Calculated properties

When acid hydrolysis of the Si–O bond in the SiO2 cluster model SiF3-OSi(OH)3 by aqueous H3O⁺ (6 added explicit waters, c(etchant) = 1 mol/L, along the associative path) is calculated with PBE0-D3(BJ)/SMD//B3LYP-D4 (remark: this method missed its lab check; probably too high, as the hydronium must stay beside the bond), the Gibbs free energy barrier at 25 °C (largest rise from the reactants or any preceding minimum) is 43.3 kJ mol⁻¹ and the log10 k (Eyring, per bond, k in s⁻¹, 25 °C, 1 M etchant) is 5.2.

When the reaction in water in which HF, acting with H3PO4, cleaves the Si–N bond of a Si(CH3)(OH)2-NHSiH3 cluster used to model SiCN (associative reaction path, 1 M etchant as a preformed complex, 3 added explicit waters) is calculated with LC-ωPBE-D3(BJ)/SMD//B3LYP-D4 (remark: this method missed its lab check; ωB97M-V's Si-N barriers are far below those from measured etch rates), the Gibbs free energy barrier at 25 °C (largest rise from the reactants or any preceding minimum) is 34.8 kJ mol⁻¹ and the log10 k (Eyring, per bond, k in s⁻¹, 25 °C, 1 M preassociated etchant) is 6.7.

When Ge-Ge bond cleavage in Ge(GeH3)(OH)F-GeH3 (a cluster model of germanium) by OH⁻ in aqueous solution (3 added explicit waters, c(etchant) = 1 mol/L, along the associative path) is calculated with r²SCAN-D4/SMD//B3LYP-D4 (remark: this method missed its lab check; ωB97M-V's barriers for Ge and SiGe are far above those from measured etch rates), the Gibbs free energy barrier at 25 °C (largest rise from the reactants or any preceding minimum) is 62.9 kJ mol⁻¹ and the log10 k (Eyring, per bond, k in s⁻¹, 25 °C, 1 M etchant) is 1.8.

When the aqueous reaction of water with the SiGe model cluster GeH2(SiH3)-SiH3 that breaks the Ge–Si bond (in pure water, 6 extra waters treated explicitly, direct reaction without adduct formation, not the most favorable pathway found) is calculated with PBE0-D3(BJ)/SMD//B3LYP-D4 (remark: this method missed its lab check; rough, as a constrained structure stands in for a saddle; ωB97M-V's barriers for Ge and SiGe are far above those from measured etch rates), the Gibbs free energy barrier at 25 °C (largest rise from the reactants or any preceding minimum) is 189.2 kJ mol⁻¹.

When the aqueous oxidation of the Ge-Ge bond of Ge(OGeH3)3-GeH3 (a cluster model of germanium under its native oxide) by HO2⁻ (3 further explicit waters, etchant at 1 mol/L, multistep oxidation) is calculated with ωB97M-V/C-PCM//B3LYP-D4 (remark: this method missed its lab check; probably too high, as this functional overestimates saddles with a long O-O bond; ωB97M-V's barriers for Ge and SiGe are far above those from measured etch rates), the Gibbs free energy barrier at 25 °C (largest rise from the reactants or any preceding minimum) is 71.8 kJ mol⁻¹ and the log10 k (Eyring, per bond, k in s⁻¹, 25 °C, 1 M etchant) is 0.2.

When Si-O bond breaking by HF2⁻(aq) in SiO2 modeled as a SiF3-OSi(OH)3 cluster (no explicit water beyond the model, etchant concentration 1 mol·L⁻¹, associative mechanism) is calculated with DLPNO-CCSD(T)/CBS//B3LYP-D4 plus ωB97M-V/SMD solvation (remark: this method missed its lab check; with so few waters the barrier may be far off), the Gibbs free energy barrier at 25 °C (largest rise from the reactants or any preceding minimum) is 66.4 kJ mol⁻¹ and the log10 k (Eyring, per bond, k in s⁻¹, 25 °C, 1 M etchant) is 1.2.

We ran LC-ωPBE-D3(BJ)/SMD//B3LYP-D4 on the cleavage of the Al–O bond by aqueous F⁻ in the AlCl2(H2O)-OAl(OH)2(H2O) cluster model of Al2O3 (pathway with the entering group first bound to the metal, at 1 M etchant with 3 more explicit waters) (remark: this method missed its lab check; the metal has fewer neighbors than in many solids, so may react far more easily than its film; the metal may hold too few waters; ωB97M-V's barriers on metals are below measured ones; forms with a further bridge, which can be much lower, were left out) and found that its Gibbs free energy barrier at 25 °C (largest rise from the reactants or any preceding minimum) is 45.4 kJ mol⁻¹ and its log10 k (Eyring, per bond, k in s⁻¹, 25 °C, 1 M etchant) is 4.8.

When the aqueous reaction of water with the Sc2O3 model cluster Sc(OH)F(H2O)-OSc(OH)2(H2O) that breaks the Sc–O bond (3 extra explicit H2O, pure water, hydrolysis reaction) is calculated with r²SCAN-D4/SMD//B3LYP-D4 (remark: this method missed its lab check; the metal has fewer neighbors than in many solids, so may react far more easily than its film; the metal may hold too few waters; ωB97M-V's barriers on metals are below measured ones; forms with a further bridge, which can be much lower, were left out), the Gibbs free energy barrier at 25 °C (largest rise from the reactants or any preceding minimum) is 33.9 kJ mol⁻¹ and the log10 of the Eyring rate constant per bond (s⁻¹) in pure water at 25 °C is 6.8.